Compound, Symmetry, Case, Functional, Remark, Result
CaAg2La, No. 225, on the lattice of CaMg2La, PBEsol, -, density of states within about 0.2 eV of the Fermi level 0.894 states/eV per atom; mean Fermi velocity 4.031 10⁵ m/s
HfZrIn, P4/nmm, -2.4% biaxial strain in the (110) plane, r2SCAN, -, "density of states within about 0.2 eV of the Fermi level 0.773 states/eV per atom; energy relative to the unstrained cell 19.48 meV/atom; mean in-plane stress, positive in tension -5.947 GPa"
PdAuSn, No. 107, on the lattice of AgAuSn, HSE06, -, density of states within about 0.2 eV of the Fermi level 0.357 states/eV per atom
Mn2InGe, No. 123, -, HSE06, doubtful: it relaxed to a cell whose proportions differ from the given one's by over 8%, density of states within about 0.2 eV of the Fermi level 0.355 states/eV per atom; spin polarisation near the Fermi level -33.33 %; shear modulus (Hill average) 19.67 GPa; Young's modulus (Hill average) 53.53 GPa; elastic constant C11 95.51 GPa; elastic constant C12 53.32 GPa
Sc6Sn2C, P-3m1, -, HSE06, -, density of states within about 0.2 eV of the Fermi level 0.974 states/eV per atom
ZnGdPtGe2, No. 119, -, HSE06, -, density of states within about 0.2 eV of the Fermi level 0.167 states/eV per atom; spin polarisation near the Fermi level -7.37 %; largest spin moment on one atom 7.134 μB
PdNiSn2, No. 123, -, HISS, -, density of states within about 0.2 eV of the Fermi level 0.360 states/eV per atom; mean Fermi velocity 8.053 10⁵ m/s
RhPd, P4/mmm, on the lattice of RhNi, LDA, -, "density of states within about 0.2 eV of the Fermi level 1.221 states/eV per atom; mean Fermi velocity 4.716 10⁵ m/s; Drude plasma energy (mean over directions) 9.698 eV; Drude plasma energy (in the basal plane) 9.653 eV; Drude plasma energy (along c) 9.788 eV; resistivity times mean free path, ρλ (mean over directions) 3.405 10⁻¹⁶ Ω m²"
Ba2Al3Sn, No. 25, -, HSE06, -, density of states within about 0.2 eV of the Fermi level 0.381 states/eV per atom
AlSb, P63/mmc, +2% biaxial strain in the (0001) plane, LDA, -, "density of states within about 0.2 eV of the Fermi level 0.375 states/eV per atom; mean Fermi velocity 8.380 10⁵ m/s; mean in-plane stress, positive in tension 1.350 GPa"
Ti2NiAu, No. 99, -, v2-sregTM, -, density of states within about 0.2 eV of the Fermi level 0.738 states/eV per atom; mean Fermi velocity 2.903 10⁵ m/s
SrHg3Ga, No. 107, +0.75% uniaxial strain along [100], PBEsol, -, "density of states within about 0.2 eV of the Fermi level 0.425 states/eV per atom; energy relative to the unstrained cell 0.194 meV/atom; uniaxial stress, positive in tension 0.344 GPa"
TaPt, No. 123, -, WC, -, density of states within about 0.2 eV of the Fermi level 0.554 states/eV per atom; mean Fermi velocity 6.470 10⁵ m/s
Ti3In, No. 59, -, PBEsol, -, density of states within about 0.2 eV of the Fermi level 0.910 states/eV per atom; energy relative to the Pm-3m structure -2.34 meV/atom
Ti4MoWC4, Pm, -1.5% biaxial strain in the (001) plane, r²SCAN+rVV10, -, density of states within about 0.2 eV of the Fermi level 0.241 states/eV per atom
SrPtGe2Si, No. 107, -, HSEsol, -, density of states within about 0.2 eV of the Fermi level 0.293 states/eV per atom